Relaxed structures from a DFT study of interstitial N at the Si core of the Frank partial of vacancy type in SiC (P63mc)

They can include metastable forms and reference structures, such as a clean host or a free molecule. Learned potentials proposed many of the starting structures, and made any amorphous part.

The defect in the perfect supercell (C384NSi384, net moment 1 μB), relaxed in r2SCAN:
769
Lattice="15.992 -20.1532 0 15.992 20.1532 0 0 0 12.3107" pbc="T T T"
C 17.761 -15.747 0.003
C 10.656 -13.223 0
C 15.99 -13.223 -0.001
C 21.322 -13.23 0
Si 14.212 -12.591 0
Si 19.545 -12.599 0
C 8.884 -10.702 -0.001
C 14.215 -10.698 0
C 19.546 -10.704 0
Si 10.661 -10.076 0
Si 15.993 -10.076 0
Si 21.323 -10.079 0
C 10.665 -8.189 -0.001
C 15.994 -8.188 0
C 21.323 -8.191 0
Si 12.442 -7.557 0
Si 17.771 -7.559 0
Si 23.1 -7.559 0
C 12.446 -5.664 -0.001
C 17.771 -5.664 0
C 23.099 -5.664 0
Si 5.354 -5.057 0
Si 10.671 -5.041 -0.001
Si 15.995 -5.04 0
Si 21.322 -5.04 0
Si 26.652 -5.037 0
C 10.674 -3.153 -0.001
C 15.995 -3.151 0
C 21.32 -3.152 0
C 26.647 -3.148 -0.001
Si 3.599 -2.551 -0.001
Si 14.22 -2.52 0
Si 19.544 -2.52 0
Si 24.868 -2.518 -0.001
C 14.218 -0.625 0
C 19.54 -0.626 0
Si 15.992 -0.001 0
Si 21.314 -0.001 0
C 5.343 1.884 -0.001
C 10.667 1.888 -0.001
C 15.991 1.888 0
C 21.315 1.888 0
Si 7.118 2.52 0
Si 12.442 2.52 -0.001
Si 17.766 2.519 0
Si 23.09 2.52 0
C 7.11 4.414 0
C 12.439 4.414 0
C 17.767 4.413 0
C 23.094 4.414 0
Si 5.33 5.034 0
Si 10.663 5.038 0
Si 15.991 5.037 0
Si 21.318 5.037 0
Si 26.644 5.043 -0.001
C 10.661 6.927 0
C 15.991 6.926 0
C 21.32 6.924 -0.001
Si 8.885 7.557 0
Si 14.214 7.557 0
Si 19.544 7.554 -0.001
Si 24.872 7.558 0
C 8.885 9.452 0
C 14.214 9.451 0
Si 10.662 10.077 0
Si 15.992 10.073 0
C 10.662 11.966 0
C 15.993 11.96 -0.001
Si 12.439 12.598 0.001
C 12.438 14.495 0.001
C 17.777 14.473 0.001
C 15.997 16.988 0.009
Si 14.214 17.651 0.005
Si 15.074 -17.601 1.539
C 15.088 -15.717 1.539
Si 13.313 -15.103 1.539
Si 18.652 -15.12 1.539
C 13.32 -13.218 1.539
C 18.655 -13.231 1.539
Si 11.544 -12.591 1.539
Si 16.879 -12.595 1.539
C 11.549 -10.698 1.539
C 16.881 -10.701 1.539
C 22.211 -10.703 1.539
Si 7.997 -10.081 1.539
Si 13.327 -10.075 1.539
Si 18.658 -10.079 1.539
C 8.002 -8.194 1.539
C 13.329 -8.188 1.539
C 18.659 -8.19 1.539
C 23.988 -8.189 1.539
Si 9.779 -7.56 1.539
Si 15.106 -7.558 1.539
Si 20.435 -7.559 1.539
Si 25.765 -7.557 1.539
C 9.785 -5.667 1.539
C 15.108 -5.663 1.539
C 20.435 -5.664 1.539
C 25.764 -5.661 1.539
Si 8.011 -5.047 1.539
Si 13.332 -5.04 1.539
Si 18.659 -5.04 1.539
Si 23.987 -5.039 1.539
C 2.787 -3.282 1.539
C 8.018 -3.158 1.539
C 13.334 -3.151 1.539
C 18.657 -3.152 1.539
C 23.983 -3.15 1.539
C 29.315 -3.136 1.539
Si 6.246 -2.53 1.539
Si 11.559 -2.521 1.539
Si 16.881 -2.52 1.539
Si 22.206 -2.52 1.539
Si 27.531 -2.514 1.539
C 1.407 -0.982 1.539
C 6.256 -0.632 1.539
C 11.558 -0.625 1.539
C 16.879 -0.625 1.539
C 22.199 -0.625 1.539
C 27.495 -0.62 1.539
Si 2.909 -0.017 1.538
Si 8.022 -0.004 1.539
Si 13.332 -0.001 1.539
Si 18.653 -0.001 1.539
Si 23.972 0 1.539
Si 29.255 0.008 1.539
C 2.66 1.858 1.539
C 8.006 1.887 1.539
C 13.329 1.888 1.539
C 18.653 1.887 1.539
C 23.977 1.889 1.539
C 29.295 1.899 1.539
Si 4.449 2.515 1.539
Si 9.78 2.519 1.539
Si 15.104 2.519 1.539
Si 20.429 2.519 1.539
Si 25.752 2.522 1.539
C 4.44 4.408 1.539
C 9.775 4.414 1.539
C 15.103 4.414 1.539
C 20.43 4.413 1.539
C 25.758 4.417 1.539
Si 7.999 5.038 1.539
Si 13.327 5.038 1.539
Si 18.654 5.037 1.539
Si 23.982 5.038 1.539
C 7.997 6.926 1.539
C 13.326 6.926 1.539
C 18.655 6.924 1.539
C 23.985 6.926 1.539
Si 6.219 7.555 1.539
Si 11.549 7.558 1.539
Si 16.879 7.556 1.539
Si 22.209 7.554 1.539
C 16.881 9.449 1.539
C 22.212 9.447 1.539
C 11.549 9.452 1.539
Si 7.996 10.075 1.539
Si 13.326 10.075 1.539
Si 18.659 10.069 1.539
C 13.326 11.964 1.539
C 18.666 11.955 1.539
Si 15.104 12.591 1.539
Si 20.457 12.564 1.539
C 20.483 14.438 1.539
C 15.102 14.484 1.539
Si 18.716 15.035 1.539
Si 13.328 15.121 1.539
Si 17.011 17.428 1.539
N 16.181 19.82 1.539
C 15.944 -18.198 3.109
Si 17.752 -17.648 3.081
C 17.761 -15.748 3.075
Si 15.983 -15.11 3.08
C 10.656 -13.223 3.078
C 15.99 -13.223 3.079
C 21.322 -13.23 3.077
Si 14.212 -12.591 3.078
Si 19.545 -12.599 3.077
C 8.884 -10.702 3.078
C 14.215 -10.698 3.078
C 19.546 -10.704 3.077
Si 10.661 -10.076 3.078
Si 15.993 -10.076 3.078
Si 21.323 -10.079 3.078
C 10.665 -8.189 3.078
C 15.994 -8.188 3.078
C 21.323 -8.191 3.078
Si 7.117 -7.566 3.079
Si 12.442 -7.558 3.078
Si 17.771 -7.559 3.078
Si 23.1 -7.559 3.078
C 7.128 -5.674 3.08
C 12.446 -5.664 3.078
C 17.771 -5.664 3.078
C 23.099 -5.664 3.078
Si 5.354 -5.057 3.078
Si 10.671 -5.041 3.078
Si 15.995 -5.04 3.078
Si 21.322 -5.04 3.078
Si 26.652 -5.037 3.078
C 5.37 -3.169 3.082
C 10.674 -3.153 3.079
C 15.995 -3.151 3.078
C 21.32 -3.152 3.078
C 26.647 -3.148 3.079
Si 3.599 -2.551 3.078
Si 8.9 -2.523 3.08
Si 14.22 -2.52 3.078
Si 19.544 -2.52 3.078
Si 24.868 -2.518 3.079
C 3.662 -0.647 3.117
C 8.902 -0.627 3.081
C 14.218 -0.625 3.078
C 19.54 -0.626 3.078
C 24.854 -0.624 3.08
C 30.077 -0.607 3.129
Si 5.4 -0.007 3.1
Si 10.673 -0.002 3.079
Si 15.992 -0.001 3.078
Si 21.314 -0.001 3.078
Si 26.623 0.003 3.084
Si 31.783 0.103 3.143
C 5.343 1.884 3.079
C 10.667 1.888 3.078
C 15.991 1.888 3.078
C 21.315 1.888 3.078
C 26.637 1.892 3.08
Si 7.118 2.52 3.078
Si 12.442 2.52 3.078
Si 17.766 2.519 3.078
Si 23.09 2.52 3.078
Si 28.411 2.529 3.083
C 7.11 4.414 3.077
C 12.439 4.414 3.078
C 17.767 4.413 3.078
C 23.094 4.414 3.078
C 28.421 4.423 3.08
Si 5.33 5.034 3.078
Si 10.663 5.038 3.078
Si 15.991 5.037 3.078
Si 21.318 5.037 3.078
Si 26.644 5.042 3.078
C 10.661 6.927 3.078
C 15.991 6.926 3.078
C 21.32 6.924 3.078
Si 8.885 7.557 3.078
Si 14.214 7.557 3.078
Si 19.544 7.554 3.078
Si 24.872 7.558 3.078
C 19.547 9.447 3.079
C 8.885 9.452 3.078
C 14.214 9.451 3.078
Si 10.662 10.077 3.078
Si 15.992 10.073 3.078
Si 21.326 10.066 3.081
C 21.333 11.949 3.084
C 10.662 11.966 3.078
C 15.993 11.96 3.078
Si 12.439 12.598 3.077
Si 17.773 12.583 3.08
C 12.438 14.495 3.077
C 17.777 14.473 3.077
Si 15.992 15.098 3.08
C 15.997 16.987 3.069
Si 14.214 17.651 3.073
Si 15.072 -17.591 4.642
C 15.087 -15.71 4.628
Si 13.312 -15.1 4.621
Si 18.653 -15.12 4.614
C 13.32 -13.216 4.617
C 18.655 -13.23 4.615
Si 11.544 -12.589 4.617
Si 16.879 -12.593 4.617
C 11.549 -10.697 4.617
C 16.881 -10.7 4.616
C 22.211 -10.703 4.616
Si 7.997 -10.079 4.618
Si 13.327 -10.075 4.617
Si 18.658 -10.078 4.616
C 8.002 -8.192 4.619
C 13.329 -8.187 4.617
C 18.659 -8.19 4.616
C 23.988 -8.19 4.616
Si 9.778 -7.559 4.618
Si 15.106 -7.557 4.616
Si 20.435 -7.559 4.616
Si 25.765 -7.557 4.617
C 9.784 -5.665 4.618
C 15.108 -5.663 4.617
C 20.435 -5.665 4.616
C 25.764 -5.662 4.617
Si 8.009 -5.044 4.619
Si 13.333 -5.039 4.617
Si 18.659 -5.04 4.616
Si 23.987 -5.04 4.617
C 8.015 -3.156 4.62
C 13.334 -3.151 4.617
C 18.657 -3.152 4.616
C 23.983 -3.151 4.617
C 2.671 -3.148 4.61
C 29.318 -3.147 4.614
Si 6.243 -2.527 4.622
Si 11.559 -2.52 4.618
Si 16.882 -2.52 4.616
Si 22.206 -2.52 4.617
Si 27.533 -2.516 4.62
C 0.86 -0.606 4.555
C 6.26 -0.631 4.636
C 11.558 -0.625 4.618
C 16.879 -0.625 4.616
C 22.198 -0.625 4.617
C 27.488 -0.621 4.636
Si 2.668 -0.005 4.591
Si 8.023 -0.003 4.626
Si 13.332 -0.001 4.617
Si 18.653 -0.001 4.616
Si 23.971 0 4.619
C 2.662 1.882 4.612
C 8.004 1.887 4.618
C 13.329 1.888 4.617
C 18.653 1.887 4.616
C 23.976 1.889 4.617
C 29.291 1.905 4.63
Si 4.443 2.514 4.614
Si 9.779 2.52 4.617
Si 15.104 2.519 4.617
Si 20.428 2.519 4.616
Si 25.75 2.523 4.619
C 4.439 4.409 4.615
C 9.775 4.414 4.617
C 15.103 4.414 4.617
C 20.43 4.413 4.616
C 25.756 4.418 4.617
Si 7.997 5.037 4.617
Si 13.327 5.038 4.617
Si 18.654 5.037 4.617
Si 23.981 5.039 4.617
C 7.996 6.925 4.617
C 13.326 6.927 4.617
C 18.655 6.925 4.617
C 23.985 6.926 4.617
Si 6.219 7.555 4.616
Si 11.55 7.558 4.617
Si 16.879 7.557 4.617
Si 22.209 7.555 4.618
C 22.213 9.447 4.62
C 11.55 9.453 4.617
C 16.881 9.451 4.617
Si 7.996 10.075 4.617
Si 13.326 10.077 4.616
Si 18.659 10.072 4.618
C 13.327 11.965 4.616
C 18.661 11.959 4.619
Si 15.104 12.593 4.618
Si 20.439 12.59 4.616
C 15.104 14.487 4.619
C 20.441 14.486 4.614
Si 13.326 15.118 4.617
Si 18.662 15.111 4.613
Si 16.88 17.642 4.591
Si 29.244 0.013 4.653
C 3.545 -0.625 6.149
Si 31.969 0.008 6.146
C 15.995 17.015 6.147
C 15.98 -18.256 6.156
Si 17.762 -17.635 6.154
C 17.763 -15.74 6.154
Si 15.986 -15.104 6.16
C 10.656 -13.222 6.156
C 15.991 -13.218 6.157
C 21.322 -13.23 6.155
Si 14.213 -12.589 6.156
Si 19.545 -12.599 6.155
C 8.885 -10.701 6.156
C 14.216 -10.697 6.155
C 19.546 -10.703 6.155
Si 10.662 -10.075 6.156
Si 15.993 -10.075 6.155
Si 21.323 -10.079 6.155
C 10.665 -8.188 6.156
C 15.994 -8.188 6.155
C 21.323 -8.191 6.155
Si 7.111 -7.559 6.156
Si 12.442 -7.557 6.156
Si 17.771 -7.558 6.155
Si 23.1 -7.559 6.155
C 7.114 -5.664 6.155
C 12.445 -5.663 6.156
C 17.772 -5.664 6.155
C 23.099 -5.665 6.155
Si 5.336 -5.041 6.154
Si 10.67 -5.04 6.156
Si 15.996 -5.04 6.155
Si 21.322 -5.041 6.155
Si 26.651 -5.039 6.156
C 5.336 -3.151 6.154
C 10.672 -3.152 6.157
C 15.996 -3.151 6.155
C 21.319 -3.152 6.155
C 26.647 -3.151 6.157
Si 3.556 -2.52 6.152
Si 8.898 -2.521 6.158
Si 14.221 -2.52 6.155
Si 19.543 -2.52 6.155
Si 24.868 -2.519 6.157
C 8.902 -0.626 6.163
C 14.22 -0.625 6.155
C 19.538 -0.626 6.155
C 24.85 -0.624 6.162
C 30.189 -0.616 6.157
Si 5.333 -0.005 6.153
Si 10.674 -0.001 6.159
Si 15.993 -0.001 6.155
Si 21.311 -0.001 6.155
Si 26.619 0.004 6.167
C 5.33 1.884 6.154
C 10.666 1.888 6.156
C 15.992 1.888 6.155
C 21.313 1.888 6.155
C 26.633 1.894 6.16
Si 7.109 2.516 6.155
Si 12.441 2.52 6.156
Si 17.766 2.519 6.155
Si 23.088 2.521 6.155
Si 28.407 2.533 6.162
C 7.107 4.411 6.155
C 12.439 4.414 6.156
C 17.766 4.413 6.155
C 23.092 4.415 6.155
C 28.417 4.425 6.159
Si 5.329 5.034 6.155
Si 10.662 5.038 6.156
Si 15.991 5.038 6.155
Si 21.317 5.037 6.155
Si 26.642 5.045 6.157
C 10.661 6.927 6.156
C 15.991 6.926 6.155
C 21.319 6.925 6.156
Si 8.884 7.557 6.156
Si 14.214 7.558 6.155
Si 19.544 7.556 6.156
Si 24.872 7.559 6.156
C 8.885 9.451 6.155
C 14.215 9.453 6.155
C 19.546 9.45 6.156
Si 10.662 10.076 6.155
Si 15.993 10.076 6.156
Si 21.323 10.074 6.156
C 10.662 11.965 6.155
C 15.994 11.965 6.156
C 21.326 11.963 6.156
Si 12.439 12.598 6.155
Si 17.771 12.596 6.155
C 12.438 14.492 6.155
C 17.772 14.492 6.154
Si 15.995 15.121 6.153
Si 14.211 17.639 6.153
Si 15.092 -17.627 7.694
C 15.095 -15.732 7.694
Si 13.317 -15.106 7.694
Si 18.654 -15.118 7.694
C 13.324 -13.22 7.694
C 18.656 -13.228 7.694
Si 11.546 -12.591 7.694
Si 16.881 -12.59 7.694
C 11.55 -10.698 7.694
C 16.882 -10.697 7.694
C 22.211 -10.703 7.694
Si 7.996 -10.077 7.694
Si 13.327 -10.074 7.694
Si 18.659 -10.077 7.694
C 7.999 -8.189 7.694
C 13.33 -8.187 7.694
C 18.659 -8.189 7.694
C 23.988 -8.19 7.694
Si 9.776 -7.557 7.694
Si 15.107 -7.557 7.694
Si 20.436 -7.559 7.694
Si 25.765 -7.558 7.694
C 9.779 -5.663 7.694
C 15.109 -5.663 7.694
C 20.435 -5.665 7.694
C 25.763 -5.664 7.694
Si 8.002 -5.04 7.694
Si 13.333 -5.039 7.694
Si 18.659 -5.04 7.694
Si 23.986 -5.041 7.694
C 8.003 -3.151 7.694
C 13.335 -3.151 7.694
C 18.657 -3.152 7.694
C 23.981 -3.152 7.694
C 2.667 -3.148 7.694
C 29.316 -3.146 7.694
Si 6.224 -2.522 7.694
Si 11.561 -2.52 7.694
Si 16.882 -2.52 7.694
Si 22.205 -2.52 7.694
Si 27.536 -2.517 7.694
C 0.88 -0.618 7.694
C 6.219 -0.627 7.694
C 11.563 -0.625 7.694
C 16.879 -0.625 7.694
C 22.193 -0.626 7.694
C 27.525 -0.62 7.694
Si 2.662 -0.001 7.694
Si 8.002 -0.003 7.694
Si 13.334 -0.001 7.694
Si 18.653 -0.001 7.694
Si 23.963 0.001 7.694
Si 29.303 0.007 7.694
C 2.66 1.888 7.694
C 7.998 1.886 7.694
C 13.33 1.888 7.694
C 18.653 1.887 7.694
C 23.972 1.89 7.694
C 29.304 1.897 7.694
Si 4.44 2.516 7.694
Si 9.776 2.518 7.694
Si 15.104 2.52 7.694
Si 20.427 2.519 7.694
Si 25.745 2.526 7.694
C 4.439 4.411 7.694
C 9.773 4.413 7.694
C 15.103 4.414 7.694
C 20.429 4.413 7.694
C 25.753 4.42 7.694
Si 7.995 5.036 7.694
Si 13.327 5.038 7.694
Si 18.654 5.037 7.694
Si 23.978 5.04 7.694
C 7.995 6.925 7.694
C 13.326 6.927 7.694
C 18.655 6.925 7.694
C 23.983 6.928 7.694
Si 6.218 7.555 7.694
Si 11.55 7.558 7.694
Si 16.879 7.557 7.694
Si 22.207 7.557 7.694
C 11.55 9.453 7.694
C 16.881 9.452 7.694
C 22.211 9.451 7.694
Si 7.996 10.075 7.694
Si 13.327 10.078 7.694
Si 18.658 10.076 7.694
C 13.328 11.968 7.694
C 18.659 11.965 7.694
Si 15.106 12.6 7.694
Si 20.437 12.595 7.694
C 15.107 14.498 7.694
C 20.438 14.49 7.694
Si 13.327 15.118 7.694
Si 18.66 15.116 7.694
Si 16.88 17.638 7.694
C 15.98 -18.256 9.232
Si 17.762 -17.635 9.235
C 17.763 -15.74 9.234
Si 15.986 -15.104 9.228
C 10.656 -13.222 9.232
C 15.991 -13.218 9.231
C 21.322 -13.23 9.233
Si 14.213 -12.589 9.232
Si 19.545 -12.599 9.233
C 8.885 -10.701 9.232
C 14.216 -10.697 9.233
C 19.546 -10.703 9.233
Si 10.662 -10.075 9.232
Si 15.993 -10.075 9.233
Si 21.323 -10.079 9.233
C 10.665 -8.188 9.232
C 15.994 -8.188 9.233
C 21.323 -8.191 9.233
Si 7.111 -7.559 9.233
Si 12.442 -7.557 9.232
Si 17.771 -7.558 9.233
Si 23.1 -7.559 9.233
C 7.114 -5.664 9.233
C 12.445 -5.663 9.232
C 17.772 -5.664 9.233
C 23.099 -5.665 9.233
Si 5.336 -5.041 9.234
Si 10.67 -5.04 9.232
Si 15.996 -5.04 9.233
Si 21.322 -5.041 9.233
Si 26.651 -5.039 9.232
C 5.336 -3.151 9.234
C 10.672 -3.152 9.231
C 15.996 -3.151 9.233
C 21.319 -3.152 9.233
C 26.647 -3.151 9.231
Si 3.556 -2.52 9.236
Si 8.898 -2.521 9.23
Si 14.221 -2.52 9.233
Si 19.543 -2.52 9.233
Si 24.868 -2.519 9.231
C 3.545 -0.625 9.239
C 8.902 -0.626 9.226
C 14.22 -0.625 9.233
C 19.538 -0.626 9.233
C 24.85 -0.624 9.226
C 30.189 -0.616 9.231
Si 5.333 -0.005 9.235
Si 10.674 -0.001 9.229
Si 15.993 -0.001 9.233
Si 21.311 -0.001 9.233
Si 26.619 0.004 9.222
Si 31.969 0.008 9.243
C 5.33 1.884 9.234
C 10.666 1.888 9.232
C 15.992 1.888 9.233
C 21.313 1.888 9.233
C 26.633 1.894 9.228
Si 7.109 2.516 9.233
Si 12.441 2.52 9.232
Si 17.766 2.519 9.233
Si 23.088 2.521 9.233
Si 28.407 2.533 9.226
C 7.107 4.411 9.233
C 12.439 4.414 9.233
C 17.766 4.413 9.233
C 23.092 4.415 9.233
C 28.417 4.425 9.229
Si 5.329 5.034 9.233
Si 10.662 5.038 9.232
Si 15.991 5.038 9.233
Si 21.317 5.037 9.233
Si 26.642 5.045 9.231
C 10.661 6.927 9.233
C 15.991 6.926 9.233
C 21.319 6.925 9.232
Si 8.884 7.557 9.233
Si 14.214 7.558 9.233
Si 19.544 7.556 9.232
Si 24.872 7.559 9.232
C 8.885 9.451 9.233
C 14.215 9.453 9.233
C 19.546 9.45 9.232
Si 10.662 10.076 9.233
Si 15.993 10.076 9.232
Si 21.323 10.074 9.232
C 10.662 11.965 9.233
C 15.994 11.965 9.232
C 21.326 11.963 9.232
Si 12.439 12.598 9.233
Si 17.771 12.596 9.233
C 12.438 14.493 9.233
C 17.772 14.492 9.234
Si 15.995 15.121 9.235
C 15.995 17.015 9.242
Si 14.211 17.639 9.236
Si 15.072 -17.591 10.746
Si 29.244 0.013 10.736
C 15.087 -15.71 10.76
Si 13.312 -15.1 10.767
Si 18.653 -15.12 10.774
C 13.32 -13.216 10.771
C 18.655 -13.23 10.773
Si 11.544 -12.589 10.771
Si 16.879 -12.593 10.771
C 11.549 -10.697 10.771
C 16.881 -10.7 10.772
C 22.211 -10.703 10.772
Si 7.997 -10.079 10.77
Si 13.327 -10.075 10.772
Si 18.658 -10.078 10.772
C 8.002 -8.192 10.769
C 13.329 -8.187 10.771
C 18.659 -8.19 10.772
C 23.988 -8.19 10.772
Si 9.778 -7.559 10.771
Si 15.106 -7.557 10.772
Si 20.435 -7.559 10.772
Si 25.765 -7.557 10.772
C 9.784 -5.665 10.77
C 15.108 -5.663 10.772
C 20.435 -5.665 10.772
C 25.764 -5.662 10.772
Si 8.009 -5.044 10.77
Si 13.333 -5.039 10.771
Si 18.659 -5.04 10.772
Si 23.987 -5.04 10.771
C 8.016 -3.156 10.768
C 13.334 -3.151 10.771
C 18.657 -3.152 10.772
C 23.983 -3.151 10.771
C 2.671 -3.147 10.779
C 29.318 -3.147 10.774
Si 6.243 -2.527 10.767
Si 11.559 -2.52 10.771
Si 16.882 -2.52 10.772
Si 22.206 -2.52 10.771
Si 27.533 -2.516 10.769
C 0.86 -0.606 10.833
C 6.26 -0.631 10.752
C 11.558 -0.625 10.77
C 16.879 -0.625 10.772
C 22.198 -0.625 10.771
C 27.488 -0.621 10.752
Si 2.668 -0.005 10.797
Si 8.023 -0.003 10.762
Si 13.332 -0.001 10.771
Si 18.653 -0.001 10.772
Si 23.971 0 10.769
C 2.662 1.882 10.777
C 8.004 1.887 10.77
C 13.329 1.888 10.771
C 18.653 1.887 10.772
C 23.976 1.889 10.771
C 29.291 1.905 10.758
Si 4.443 2.514 10.774
Si 9.779 2.52 10.771
Si 15.104 2.519 10.771
Si 20.428 2.519 10.772
Si 25.75 2.523 10.769
C 4.439 4.409 10.773
C 9.775 4.414 10.771
C 15.103 4.414 10.771
C 20.43 4.413 10.772
C 25.756 4.418 10.771
Si 7.997 5.037 10.771
Si 13.327 5.038 10.771
Si 18.654 5.037 10.772
Si 23.981 5.039 10.771
C 7.996 6.925 10.771
C 13.326 6.927 10.771
C 18.655 6.925 10.771
C 23.985 6.926 10.771
Si 6.219 7.555 10.772
Si 11.55 7.558 10.772
Si 16.879 7.557 10.771
Si 22.209 7.555 10.77
C 22.213 9.447 10.769
C 11.55 9.453 10.772
C 16.881 9.451 10.771
Si 7.996 10.075 10.772
Si 13.326 10.077 10.772
Si 18.659 10.072 10.771
C 13.327 11.965 10.772
C 18.661 11.959 10.77
Si 15.104 12.593 10.77
Si 20.439 12.59 10.772
C 15.104 14.487 10.769
C 20.441 14.486 10.774
Si 13.326 15.118 10.772
Si 18.662 15.111 10.776
Si 16.88 17.642 10.797
Si 31.783 0.103 12.245
C 15.944 -18.198 12.279
Si 17.752 -17.648 12.307
Si 15.983 -15.11 12.308
Si 7.117 -7.566 12.309
C 7.128 -5.674 12.308
C 5.37 -3.169 12.306
Si 8.9 -2.523 12.309
C 3.663 -0.647 12.271
C 8.902 -0.627 12.307
C 24.854 -0.624 12.308
C 30.077 -0.607 12.26
Si 5.4 -0.007 12.288
Si 10.673 -0.002 12.309
Si 26.623 0.003 12.305
C 26.637 1.892 12.308
Si 28.411 2.529 12.305
C 28.421 4.423 12.309
C 19.547 9.447 12.309
Si 21.326 10.066 12.307
C 21.333 11.949 12.304
Si 17.773 12.583 12.308
Si 15.993 15.098 12.308
